Computed values

Task: estimate the HSE06+D3(BJ) result for a Pb(Sn) center (next to 6 Se) in TaSn2SSe5 (P3m1, no. 156) (sublattice concentration 1/8).
Answer: density of states within about 0.4 eV of the Fermi level 0.197 states/eV per atom

Q: What does DFT-HSE06 give for a Mg(Cu) center (6-fold site) in CuFeSe2 (P-42m, no. 111) (sublattice concentration 1/8) (remark: doubtful: a hybrid seldom loses a moment, so this one has probably kept a false state from its start)?
A: The calculated widest gap near the Fermi level is 1.191 eV, the calculated gap between filled and empty levels is 0.000 eV, the net spin moment of the cell is 0.000 μB and the largest spin moment on one atom is 3.635 μB.

Q: What does DFT-PBEsol give for CsVS2 (C2/c, no. 15)?
A: The energy of formation is -1.1 eV per atom.

Q: What does DFT-HSE06 give for a neutral Ni vacancy (site 2 of 2) in MnNi6Zn (P-6m2) (24-atom cell)?
A: The density of states within about 0.4 eV of the Fermi level is 0.297 states/eV per atom, the spin polarisation near the Fermi level is -26.48 %, the net spin moment of the cell is 23.65 μB and the largest spin moment on one atom is 4.019 μB.